Hf₆C₅N (C2/m), Zr substitutional on Hf (Zr(Hf)) (next to 5 C and 1 N), 16.7% Zr doping
functional: GGA-PBEsol
lattice constant a: 16.91 Å
lattice constant b: 3.256 Å
lattice constant c: 5.638 Å
mean distance from the doped site to its 6 nearest neighbours: 2.313 Å
change in volume per atom: 0.635 %

2H-MoTe2 (P63/mmc), neutral Mo vacancy, 24-atom cell, Mo-rich
functional: LDA
remark: doubtful: it includes the strain energy of another functional's geometry
formation energy: 3.05 eV

Mg3PbO4 (I4mm)
functional: PBE+D3(BJ)
mean electronic relative permittivity: 3.892
long-wavelength refractive index (mean over directions): 1.973
birefringence (extraordinary less ordinary index): 0.030

ordered Cd₀.₅Zn₀.₅Te (I4̄2d), (110)-oriented surface, film 11.1 angstroms in thickness
functional: r²SCAN
remark: doubtful: it includes the strain energy of another functional's geometry
surface energy: 0.30 J/m²

AlIn₅WO₁₂ (P1)
functional: TPSS
remark: doubtful
hole mass (harmonic mean over directions): 2.953 m_e

Ge₃C (P2/m)
functional: r²SCAN
lattice constant a: 6.009 Å
lattice constant b: 3.615 Å
lattice constant c: 6.459 Å
β of the conventional cell: 90.59 °

Ge₂NPO (Cc)
functional: MACE-MPA-0 (machine-learned potential)
shear modulus (Hill average): 31.24 GPa
Young's modulus (Hill average): 77.67 GPa
Poisson's ratio (Hill average): 0.243
longitudinal speed of sound in a polycrystal: 4.789 km/s
transverse speed of sound in a polycrystal: 2.789 km/s
elastic Debye temperature: 357.9 K

ordered Cd₀.₈Hg₀.₂S (R3m)
functional: Stillinger-Weber (force field)
elastic constant C44: 34.49 GPa